RhPdBi2 [No. 164]
functional: r2SCAN meta-GGA
volume: 21.9 Å³/atom

Cu2TeCl6 [No. 148]
functional: r2SCAN+rVV10
distance to the next valence band: 0.00 eV

MgIr4Al3 [No. 123]
functional: r2SCAN meta-GGA
absorption of a small sphere in water (400 to 700 nm): 17 μm²/μm³
absorption of a small sphere in water (700 to 1350 nm): 9.0 μm²/μm³

SrAs [No. 189]
functional: r2SCAN+rVV10
electron density of states mass: 0.45 m_e
effective density of conduction states at 300 K: 7.5e+18 per cm³
distance to the next conduction band: 0.39 eV
hole mass: 0.64 m_e
hole density of states mass: 1.0 m_e
effective density of valence states at 300 K: 2.5e+19 per cm³

Ca2Ir [No. 12]
functional: r2SCAN meta-GGA
plasma frequency: 2.60 eV
rms Fermi velocity: 4.95 ×10⁵ m/s
resistivity times mean free path: 37.3 ×10⁻¹⁶ Ω m²
lowest plasma frequency: 1.92 eV
highest plasma frequency: 3.50 eV
resistivity times mean free path along best axis: 21.7 ×10⁻¹⁶ Ω m²

NH4C2HO4 [No. 14]
functional: r2SCAN+rVV10 shifted to the HSE06 gap
refractive index at long wavelengths: 1.56
electronic permittivity: 2.44
refractive index at 589 nm: 1.58
birefringence at long wavelengths: 0.279
birefringence at 589 nm: 0.296
Abbe number: 55

NbNiRuZn [No. 216]
functional: r2SCAN meta-GGA
formation energy: -0.24 eV/atom

Ag3ZnAl2 [Pmmn]
functional: r2SCAN meta-GGA
permittivity at 633 nm (ε1): -11
permittivity at 633 nm (ε2): 28

Zr4ZnAlN2 [No. 187]
functional: r2SCAN meta-GGA
states at the Fermi level: 0.34 per eV per atom

PaP2S6 [No. 84]
functional: r2SCAN+rVV10
field gradient Vzz (P): 1.40 ×10²¹ V/m²
field gradient's asymmetry (P): 0.04

pyrochlore Gd2Mn2O7
functional: r2SCAN+U
volume: 11.4 Å³/atom

HfMoGa [No. 74]
functional: r2SCAN meta-GGA
states at Fermi level with spin-orbit coupling: 0.61 per eV per atom

CsGaNpBr6 [No. 149]
functional: r2SCAN+rVV10 shifted to the HSE06 gap
refractive index at 589 nm (across c): 2.87
refractive index at 589 nm (along c): 1.88

KAcSeS [No. 160]
functional: r2SCAN+rVV10
nearest neighbours (Ac–S): 3.01 Å
nearest neighbours (Ac–Se): 3.12 Å
nearest neighbours (K–S): 3.31 Å

Sr2Ag3InAl4 [No. 115]
functional: r2SCAN meta-GGA
unscreened plasma energy of free electrons: 5.05 eV
least unscreened plasma energy over polarisations: 4.07 eV
lowest plasmon: 11.81 eV
plasmonic quality −ε1/ε2 at 633 nm: 0.44
sunlight absorbed by an opaque piece: 34 %
daylight through a 10 nm film: 31 %

Ca2RhIr2 [No. 71]
functional: r2SCAN meta-GGA
magnetic moment: 0.00 μB/atom